Computed values

| formula | space group | system | theory | phonon thermal conductivity [W m⁻¹ K⁻¹] | κ_lat without phonon-isotope scattering [W m⁻¹ K⁻¹] | lattice thermal conductivity at a grain size of 100 nm [W m⁻¹ K⁻¹] | lattice thermal diffusivity [mm²/s] | volumetric heat capacity at constant volume [MJ/(m³ K)] | anharmonic phonon linewidth as a percentage of phonon frequency (weighted by heat capacity) |
|---|---|---|---|---|---|---|---|---|---|
| AlRuO4 | No. 14 | at 300 K | r²SCAN | 26 | 27 | 15 | 9.0 | 2.93 | 0.92 |
| CaCrP2O7 | P-1 | at 300 K | r2SCAN+U | 3.6 | 3.6 | 2.9 | 1.6 | 2.26 | 2.1 |